DFT results

PBEsol predicts that ZnAlSbS (R3m) has a ΔH_f of -0.40 eV atom⁻¹.